First-principles data

Q: What does HSE06 give for a neutral La-on-Al antisite (site 1 of 3) in Ag$_{3}$Al$_{4}$CuLa$_{2}$ in P-4m2, no. 115 (simulation box of 40 atoms)?
A: The DOS within ~0.4 eV of E$_{F}$ is 0.488 states/eV per atom.

Q: What does r²SCAN+D3(BJ) give for a neutral Se-on-S antisite (site 2 of 4) in Hf$_{3}$S$_{4}$Se$_{4}$Ta in Cm, no. 8 (simulation box of 24 atoms)?
A: The DOS within ~0.4 eV of E$_{F}$ is 0.262 states/eV per atom.